[DD-RSH-CAM] ScAl7N8 in Cm, H on N's site, an ordered alloy, on the 4b site with 3 Al + 1 Sc neighbours at a mean 1.91 Å: highest stable charge state = 2 e, q_min (lowest stable charge state) = -2 e
[B3LYP-D4/C-PCM with no outer waters] aqueous [Pd(OH)3(H2O)3]⁺, octahedral, singlet: largest harmonic vibrational wave number ν̃ = 3768 1/cm